DFT results

Formula, Space group, Method, Result
Cs3Pa3ZrTe8, R-3m, r2SCAN+rVV10, avg. Bader charge (Cs) 0.76 e; avg. Bader charge (Pa) 1.78 e; avg. Bader charge (Zr) 1.65 e; avg. Bader charge (Te) -1.16 e
Ag5Au2Te4, C2/m, r2SCAN+rVV10, avg. Bader charge (Ag) 0.20 e; avg. Bader charge (Au) -0.30 e; avg. Bader charge (Te) -0.10 e
RuOsSb4, P2/m, r2SCAN meta-GGA, avg. Bader charge (Ru) -0.39 e; avg. Bader charge (Os) -0.58 e; avg. Bader charge (Sb) 0.24 e
Mn3OF5, #1, r2SCAN+U, avg. Bader charge (Mn) 1.75 e; avg. Bader charge (O) -1.18 e; avg. Bader charge (F) -0.81 e
Ta6W5Cr, #71, r2SCAN meta-GGA, avg. Bader charge (Ta) 0.65 e; avg. Bader charge (W) -0.80 e; avg. Bader charge (Cr) 0.07 e
Ca2MnPt4Ga3, #115, r2SCAN meta-GGA, avg. Bader charge (Ca) 1.45 e; avg. Bader charge (Mn) 0.82 e; avg. Bader charge (Pt) -1.26 e; avg. Bader charge (Ga) 0.44 e
Zr2TiZnN, #123, r2SCAN meta-GGA, avg. Bader charge (Zr) 1.28 e; avg. Bader charge (Ti) 1.01 e; avg. Bader charge (Zn) -1.46 e; avg. Bader charge (N) -2.11 e
Ca2ScGaTe5, #36, r2SCAN+rVV10, avg. Bader charge (Ca) 1.50 e; avg. Bader charge (Sc) 1.70 e; avg. Bader charge (Ga) 0.66 e; avg. Bader charge (Te) -1.07 e